When a freestanding Hf0.5Zr0.5O2 membrane with (-101) faces and 8 cation layers, derived from the monoclinic P21/c polymorph (Hf and Zr on alternating planes, each surface covered with 1 NH3 per 35 Å² cell) is calculated with r²SCAN+rVV10 (remark: the same calculation in HSE06 missed its lab check; sensitive to the arrangement of H; the k-mesh can miss a band edge), the ionization energy from the bulk VBM averaged over both surfaces is 5.62 eV. When a Sn atom (in Br3Sn; bonded to 3 Br, and to 2 O of the surface) of the adsorbed product of the step O-H* + SnBr4 → O-SnBr3* + HBr on hydroxylated wz-ZnO(0001) (5.6 μ-OH nm⁻²) (surface coverage 0.92 nm⁻²) is calculated with PBEsol ΔSCF on r²SCAN+rVV10 geometries (remark: its lab check passed, but had no case like this; the slab has an unscreened polarization field; the slab's own field lowers the top's lines by roughly 0.2 eV against the substrate's; its calibration, in a metal, may not carry over; the product may have lower forms; less sure, as electrons probably drifted into a level that the hole pulls down), the Sn 3d5/2 core ionization energy (relative to the vacuum level of the surface with no adsorbate, calibrated using one experimental peak) is 489.98 eV. We ran PBEsol on the band of the symmetric C-H stretch of CH3 bonded to Al (one mode per cell) at the reacting site before the step Cl* + AlMe2* → AlMe2Cl (earlier: AlMe2Cl monomer dissociates at its bond to Cl) on bare Rh(111) (1.0 nm² cell) (remark: such values missed their lab check in r2SCAN+rVV10) and found that its band position (harmonic approximation) is 2946 cm-1. We ran r²SCAN+rVV10 on a PbZr0.5Ti0.5O3(001) thin-film capacitor (polar tetragonal P4mm phase) with Ni-terminated NiAl(001) electrodes at zero bias (short circuit) (16 cation planes thick, ending in (Zr,Ti)O2 below and PbO above, ordered alloy, CsCl-type NiAl strained to fit the film, abrupt single-domain model, polarized away from the top interface) (remark: not checked against measurements; carriers spilled into the film in r2SCAN+rVV10, so barriers and fields reflect a pinned band edge, not the interface) and found that its out-of-plane electric field E_z inside the film (negative if antiparallel to P) is -5.7 MV/cm. When an ordered monolayer of the thiol C11H25NS (R-SH → RS* + ½ H2, R = 11-aminoundecyl) on bare Ta(110) (5.21 molecules per nm², 2 per cell) is calculated with rev-vdW-DF2 (remark: not checked against measurements), the energy of reaction per attached molecule starting from the unfunctionalised substrate and the gas (negative if downhill) is -3.58 eV, the SAM formation energy per area vs the unfunctionalized surface and gas-phase precursor (favorable when negative) is -18.6 eV/nm² and the Φ_bare is 5.06 eV. We ran PBEsol on r²SCAN geometries on a Pt-for-Ta substitution in N1 Ta1 [P-6m2] (rich limits from the elemental reference phases or the onset of spontaneous vacancy formation, neglecting secondary compound phases) (remark: not checked against measurements) and found that its solution energy of Pt under Ta-rich conditions, relative to bulk Pt is 4.65 eV and its solution energy of Pt under N-rich conditions, relative to bulk Pt is 1.98 eV. We ran PBEsol on rescaled r²SCAN geometries on interstitial O paired with Co substituting for Al in Al [Fm-3m] (108-site cell, d_pair = 3.37 Å, 2 host neighbors in common, CN(O–Al) = 4) (remark: not checked against measurements; too high if the lone guest has a lower state with a moment; may not be converged with the k-mesh) and found that its pair binding energy (positive when binding is favorable) is 0.027 eV. When a Cl-for-C substitution paired with a Sc-for-Si substitution in 4H-SiC [P63mc] (4H polytype, charge -2, on the C site with 4 Si at 1.88 to 1.90 Å and the Si site with 4 C at 1.88 to 1.89 Å, atom: Cl with 3 Si at 2.12 to 2.57 Å and 1 Sc at 2.31 Å, part of the defect) is calculated with r²SCAN ΔSCF (remark: such values missed their lab check, which had only other elements), the Cl 2p core-level binding energy shift relative to substitutional Cl on the C site in charge state +3 is -3.08 eV, the initial-state contribution to the Cl 2p core-level shift relative to substitutional Cl on the C site in charge state +3 is -3.27 eV and the final-state contribution to the Cl 2p core-level shift relative to Cl on the C site in charge state +3 is 0.19 eV. When interstitial F in a non-crystalline In-Ga-Zn mixed oxide (In:Ga:Zn = 2:1:2 by moles of metal) (site where it relaxes to a fluoride ion in the -1 charge state, F coordinated to two Zn (1.94, 2.15 Å) and one In (2.36 Å), Fermi level at the CBM, referenced to ½F2) is calculated with HSE06 (remark: a learned potential made the glass; not checked against measurements; one site in one model; includes a lasting rearrangement of the glass), the ΔE_f (charge -1) is -3.25 eV. We ran r2SCAN on the recoil ejection of SiF(OH) from the surface of α-cristobalite SiO2(101) with 4.9 F per square nanometre, onto which 0.6 HF per square nanometre were added (SiF(OH) recoiling as a unit along the outward normal, bound to the surface by 2 Si–O bonds, its Si initially 1.47 Å below the uppermost atom, 1.63 nm² supercell at 0 K) and found that its mean length of its Si–O bonds with the surface prior to the kick is 1.61 angstrom, its Si–O distance inside the group before the recoil kick is 1.61 angstrom, its Si–F distance inside the group before the recoil kick is 1.59 angstrom, its O–H distance inside the group before the recoil kick is 0.96 angstrom, its sum of Bader charges over the group's atoms prior to recoil is 1.63 e and its q(Si) of the kicked atom (Bader partitioning, before recoil) is 3.24 e. We ran r²SCAN with semicore states on a Zn atom (bonded to 4 O at 1.92 to 2.00 Å) (the higher in coupling of 2 such) in amorphous InZnO_x (In/Zn = 1/3) (pristine, quenched model 7) (remark: such values missed their lab check; a learned potential made the glass) and found that its C_Q (e²qQ/h) of ⁶⁷Zn is 17.6 MHz. We ran ωB97M-V//r²SCAN+rVV10 with a CCSD(T) cluster correction on the etch step (*Si)SiF3 → *SiF + SiF2(g) (SiF2 leaving; once the site has reacted with 2 F2) on Si(100)-(2×1):F with one F on each dimer atom (1.18 nm^2 surface supercell) (remark: r2SCAN+rVV10 missed its lab check on barriers) and found that its reverse reaction barrier with the products still adsorbed is 0.30 eV.